| Compound | Space group | Method | Result |
|---|---|---|---|
| Ag2SrSe2 | #164 | r2SCAN+rVV10 | Fröhlich energy-loss rate per hot electron 0.541 eV/ps; hot-electron polar optical phonon emission time 22.9 fs; effective mass m* of hot electrons 0.166 mₑ; hot-hole energy loss rate via polar optical phonon emission 1.343 eV/ps; hot-hole polar optical phonon emission time 9.2 fs; m* of hot holes 0.996 mₑ |
| TmH2 | Fm-3m | r2SCAN | frequency of the highest optical mode at q = 0 neglecting LO–TO splitting 1197 cm^-1; lowest optical phonon frequency 954 cm^-1; in-phase vibration frequency of H and its periodic replicas 1080 cm^-1 |